Calculated properties

| Formula | Symmetry | System | Functional | Remark | Result |
|---|---|---|---|---|---|
| zinc-blende ZnSe | F-43m | interstitial Ar | HSE06 | the carriers may be the host's own; a lower state may be missing; the host's gap may be too narrow; this method missed its lab check | ε(2+/0) − E$_{v}$ 0.67 eV; E$_{c}$ − ε(2+/0) 1.75 eV |
| germanium | - | substitutional Nb (Nb$_\text{Ge}$) | DD-RSH-CAM | an unsure finite-size correction; spin-orbit coupling matters here, and is left out; less sure for a partly filled d or f shell; a charge may not be stable; this method missed its lab check | ε(+/0) − E$_{v}$ 0.06 eV; acceptor ionization energy (0/-) 0.11 eV; E$_{c}$ − ε(0/-) 0.60 eV |
| 2H-molybdenum ditelluride | P6$_{3}$/mmc | Mo-site Pt (Pt$_\text{Mo}$) | HSE06 | spin-orbit coupling matters here, and is left out; less sure for a partly filled d or f shell; a charge may not be stable | acceptor ionization energy (0/-) 0.82 eV; E$_{c}$ − ε(0/-) 0.39 eV; ε(-/2-) − E$_{v}$ 1.05 eV; E$_{c}$ − ε(-/2-) 0.16 eV |
| Al$_{7}$ScN$_{8}$ | Cm | Ar in an interstitial position (Ar$_\text{i}$), chemically ordered alloy | G₀W₀@r²SCAN + r²SCAN relaxation energies | the carriers may be the host's own; a lower state may be missing; a charge may not be stable; the host's gap may be too narrow; not converged with the cell's size; not checked against measurements | ε(+/0) − E$_{v}$ 1.94 eV |
| zircon (ZrSiO$_{4}$) | - | F–La complex (F$_\text{O}$–La$_\text{Zr}$), ground-state configuration in each charge state | DD-r²SCAN | not checked against measurements | ε(+/0) − E$_{v}$ 0.84 eV; pressure coefficient of the (+1/0) transition level relative to the valence band maximum -7 meV/GPa; linear pressure coefficient of E$_{CBM}$ − ε(+1/0) 34 meV/GPa |
| excess Pt atom in non-crystalline Al$_{2}$O$_{3}$ | - | averaged over the lowest-energy site in each cell | r2SCAN | not checked against measurements; a learned potential made the glass; charge or spin leaves the guest in some cells; an electronic state is unsure; inside a band | ε(4+/3+) − E$_{v}$ -0.73 eV |
| monoclinic ZrO2 | P21/c | Cl on O's site next to interstitial F, in its lowest form at each charge | HSE06 | not checked against measurements | ε(2+/0) − E$_{v}$ 1.50 eV; pressure coefficient of the (+2/0) transition level relative to the valence band maximum -25 meV/GPa; linear pressure coefficient of E$_{CBM}$ − ε(+2/0) 22 meV/GPa |
| wurtzite AlN | P63mc | Be on Al's site next to S on N's site, in its lowest form at each charge | r2SCAN | one charge would lose its carrier to a band; not checked against measurements | ε(+/0) − E$_{v}$ -0.14 eV; pressure coefficient of the (+1/0) transition level relative to the valence band maximum -16 meV/GPa; linear pressure coefficient of E$_{CBM}$ − ε(+1/0) 58 meV/GPa |
| cubic BAs | F-43m | vanadium (V, which isn't a vacancy) on B's site | r²SCAN with HSE06 band edges | less sure for a partly filled d or f shell; this method missed its lab check | acceptor ionization energy (0/-) 1.08 eV; E$_{c}$ − ε(0/-) 0.75 eV |
| Zn$_{7}$MgSe$_{8}$ | F-43m | Si in an interstitial position (Si$_\text{i}$), chemically ordered alloy | HSE06 | a lower state may be missing; the host's gap may be too narrow; this method missed its lab check | ε(2+/0) − E$_{v}$ 1.55 eV; E$_{c}$ − ε(2+/0) 0.95 eV |
| zinc-blende ZnS | F-43m | S-site Cl (Cl$_\text{S}$) | r²SCAN with HSE06 band edges | a charge may not be stable; the host's gap may be too narrow; this method missed its lab check | ε(+/-) − E$_{v}$ 3.32 eV; E$_{c}$ − ε(+/-) 0.05 eV |
| an extra Sc atom in hydrogenated amorphous silicon carbide (SiC:H) with 42% H | - | mean over cells' lowest sites | r²SCAN+rVV10 on r²SCAN geometries | not checked against measurements; the glass is a bond-switching model; charge or spin leaves the guest in some cells; a charge between them is left out, as it didn't stay on the guest; inside a band | ε(3+/+) − E$_{v}$ -0.39 eV |
| rutile GeO2 | P42/mnm | Bi on Ge's site | G₀W₀@r²SCAN + r²SCAN relaxation energies | spin-orbit coupling matters here, and is left out; the host's gap may be too narrow; not converged with the cell's size; not checked against measurements | ε(+/0) − E$_{v}$ 3.03 eV; acceptor ionization energy (0/-) 3.28 eV |
| hafnium orthosilicate | I4$_{1}$/amd | La–H complex (La$_\text{Hf}$–H$_\text{i}$), ground-state configuration in each charge state | HSE06 | not checked against measurements | ε(+/0) − E$_{v}$ 0.26 eV; pressure coefficient of the (+1/0) transition level relative to the valence band maximum 2 meV/GPa; linear pressure coefficient of E$_{CBM}$ − ε(+1/0) 22 meV/GPa |
| silicon | - | Zn–Cr complex (Zn$_\text{Si}$–Cr$_\text{i}$), total magnetic moment 3 μB for q = +1 and 4 μB for q = 0 | HISS | this method missed its lab check | ε(+/0) − E$_{v}$ 0.49 eV; donor ionization energy (+/0) 0.93 eV |
| indium(III) phosphide | - | Be–P complex (Be$_\text{In}$–P$_\text{In}$), ground-state configuration in each charge state | DD-r²SCAN | - | ε(+/0) − E$_{v}$ 1.11 eV; pressure coefficient of the (+1/0) transition level relative to the valence band maximum 17 meV/GPa; linear pressure coefficient of E$_{CBM}$ − ε(+1/0) 71 meV/GPa |